Computed values

- gaseous ScCl2(OEt)⁻, doublet, anion of: dichloro(ethoxo)scandium: ωB97X-D3(BJ) zero point energy (ZPE) 1.943 eV
- gaseous SbH2(SiMe3)⁻, doublet, anion of: dihydrido(trimethylsilyl)antimony: ωB97X-D3(BJ) (remark: the ion is at best metastable) zero point energy (ZPE) 3.261 eV
- gaseous FeCp(NH2)⁻, quartet, anion of: amido(cyclopentadienyl)iron: ωB97X-D3(BJ) zero point energy (ZPE) 2.860 eV
- gaseous La(vinyl)Cl2, name: dichloro(vinyl)lanthanum: ωB97X-D3(BJ) zero point energy (ZPE) 1.145 eV, harmonic wavenumber of the lowest-frequency vibration 39 cm⁻¹, highest harmonic vibrational frequency 3184 cm⁻¹
- gaseous PO(OH)⁺, doublet, cation of: hydroxooxophosphorus: ωB97X-D3(BJ) zero point energy (ZPE) 0.468 eV
- gaseous ZnCl2(SMe2)⁻, doublet, anion of: dichloro(dimethyl sulfide)zinc: ωB97X-D3(BJ) zero point energy (ZPE) 2.167 eV
- gaseous MnS⁺, quintet, cation of: manganese monosulfide: ωB97X-D3(BJ) zero point energy (ZPE) 0.027 eV, vibrational wavenumber in the harmonic approximation 438 cm⁻¹
- gaseous SiMe2(NiPr2), name: (diisopropylamido)dimethylsilicon: ωB97X-D3(BJ) zero point energy (ZPE) 7.388 eV
- gaseous Sb(SiMe3), name: (trimethylsilyl)antimony: ωB97X-D3(BJ) zero point energy (ZPE) 3.050 eV
- gaseous InHEt2⁻, doublet, anion of: diethylhydridoindium: ωB97X-D3(BJ) zero point energy (ZPE) 3.606 eV
- gaseous AlEt2⁻, singlet, anion of: diethylaluminium: ωB97X-D3(BJ) zero point energy (ZPE) 3.441 eV
- gaseous GeCl2(NCMe)⁻, doublet, in loosely held pieces, anion of: (acetonitrile)dichlorogermanium: ωB97X-D3(BJ) zero point energy (ZPE) 1.307 eV
- gaseous ZrF4(PMe3)⁻, doublet, anion of: tetrafluoro(trimethylphosphine)zirconium: ωB97X-D3(BJ) (remark: the ion is at best metastable) zero point energy (ZPE) 3.301 eV
- gaseous BaH2⁻, doublet, anion of: barium dihydride: ωB97X-D3(BJ) zero point energy (ZPE) 0.140 eV
- gaseous SiH2I2⁻, doublet, anion of: diiodosilane: ωB97X-D3(BJ) zero point energy (ZPE) 0.462 eV, harmonic wavenumber of the lowest-frequency vibration 86 cm⁻¹, highest harmonic vibrational frequency 2188 cm⁻¹
- gaseous MoO2HCl, name: chlorohydridodioxomolybdenum: ωB97X-D3(BJ) zero point energy (ZPE) 0.415 eV, harmonic wavenumber of the lowest-frequency vibration 187 cm⁻¹, highest harmonic vibrational frequency 2010 cm⁻¹
- gaseous NiF3⁻, triplet, anion of: nickel trifluoride: ωB97X-D3(BJ) zero point energy (ZPE) 0.127 eV
- gaseous FSO3H⁺, doublet, cation of: fluorosulfonic acid: ωB97X-D3(BJ) zero point energy (ZPE) 0.680 eV, harmonic wavenumber of the lowest-frequency vibration 130 cm⁻¹, highest harmonic vibrational frequency 3628 cm⁻¹
- gaseous TaCl4(NSi2H6), name: tetrachloro(disilylamido)tantalum: ωB97X-D3(BJ) zero point energy (ZPE) 1.738 eV
- gaseous RuBr2(CO)4⁺, doublet, cation of: dibromotetracarbonylruthenium: ωB97X-D3(BJ) zero point energy (ZPE) 1.000 eV
- gaseous Te(NHMe)2, name: bis(methylamido)tellurium: ωB97X-D3(BJ) zero point energy (ZPE) 2.962 eV
- gaseous IrCp(CO)(PMe3)⁻, doublet, anion of: carbonyl(cyclopentadienyl)(trimethylphosphine)iridium: ωB97X-D3(BJ) (remark: the ion is at best metastable) zero point energy (ZPE) 5.577 eV
- gaseous InF3(SMe2)⁺, doublet, in loosely held pieces, cation of: (dimethyl sulfide)trifluoroindium: ωB97X-D3(BJ) zero point energy (ZPE) 2.229 eV
- gaseous PH2(NMe2)⁺, doublet, cation of: (dimethylamino)phosphine: ωB97X-D3(BJ) zero point energy (ZPE) 2.744 eV
- gaseous Ir(C2H4)2⁺, singlet, cation of: bis(ethylene)iridium: ωB97X-D3(BJ) (remark: a ground state's spin is unsure; the ion may have a lower form) zero point energy (ZPE) 2.987 eV
- gaseous AsF3⁻, doublet, anion of: arsenic trifluoride: ωB97X-D3(BJ) zero point energy (ZPE) 0.129 eV
- gaseous WO2I⁺, singlet, cation of: iododioxotungsten: ωB97X-D3(BJ) zero point energy (ZPE) 0.200 eV
- gaseous SiF3(Me-amd)⁺, doublet, cation of: (N,N'-dimethylacetamidinato)trifluorosilane: ωB97X-D3(BJ) zero point energy (ZPE) 3.838 eV
- gaseous TeH(CF3), name: hydrido(trifluoromethyl)tellurium: ωB97X-D3(BJ) zero point energy (ZPE) 0.562 eV, harmonic wavenumber of the lowest-frequency vibration 139 cm⁻¹, highest harmonic vibrational frequency 2218 cm⁻¹
- gaseous Mn2(CO)10⁻, doublet, anion of: dimanganese decacarbonyl: ωB97X-D3(BJ) zero point energy (ZPE) 2.331 eV
- gaseous Mo(NtBu)2Cl, name: bis(tert-butylimido)chloromolybdenum: ωB97X-D3(BJ) zero point energy (ZPE) 6.968 eV
- gaseous CoO⁻, quintet, anion of: cobalt monoxide: ωB97X-D3(BJ) (remark: a ground state's spin is unsure) zero point energy (ZPE) 0.053 eV, vibrational wavenumber in the harmonic approximation 848 cm⁻¹